First-principles data

PBEsol ΔSCF on HSE06 geometries gives a Si atom (bonded to 2 O at 1.59 to 1.62 Å, 1 Ge at 2.37 Å and 1 Si at 2.37 Å; bonded to the added O; 0.4 Å into the Si0.75Ge0.25 from the Si0.75Ge0.25/SiO2 interface at the channel's upper face) at a Si dangling bond (backed by one Ge, one O and one Si) with added O (charge -1; 0.3 Å into the amorphous SiO2 from the Si0.75Ge0.25/SiO2 interface at the channel's upper face) in a stack of HfO2/SiO2 on Si0.75Ge0.25(001) strained to Si (remark: atoms' shifts narrowly missed their lab check; one small model of the interface; the alloy is an ordered stand-in; the frozen core made Si's shifts 12% too large in test molecules) a ΔE_B(Si 2p) with respect to the mean E_B inside the Si0.75Ge0.25 without the defect of 1.06 eV, an initial-state contribution to the Si 2p core-level shift relative to the mean line position inside defect-free Si0.75Ge0.25 of 0.34 eV and a Si 2p CLS, final-state term (zero at the mean line inside defect-free Si0.75Ge0.25) of 0.72 eV.
r2SCAN ΔSCF on HSE06 geometries predicts that a Si atom (bonded to 3 O at 1.62 to 1.65 Å and 1 Si at 2.43 Å; 1.4 Å from the defect's centre; 4.4 Å into the amorphous SiO2 from the interface) at an O vacancy (charge 0; 3.4 Å into the amorphous SiO2 from the interface) in a stack of SiO2 on (110)-oriented Si (remark: atoms' shifts narrowly missed their lab check; one small model of the interface; the frozen core made Si's shifts 12% too large in test molecules) has a Si 2p core-level shift relative to the same atom in the defect-free structure of -0.68 eV.
HSE06 ΔSCF gives a Si atom (bonded to 3 O at 1.66 to 1.70 Å and 1 Si at 2.39 Å; 1.5 Å from the defect's centre; 1.9 Å into the amorphous SiO2 from the interface) at an O vacancy (charge 0; 3.1 Å into the amorphous SiO2 from the interface) in a stack of SiO2/4H-SiC(11-20) (remark: atoms' shifts narrowly missed their lab check; one small model of the interface; the frozen core made Si's shifts 12% too large in test molecules; includes this model's interface dipole) a Si 2p core-level shift relative to the mean binding energy inside defect-free 4H-SiC of 1.40 eV.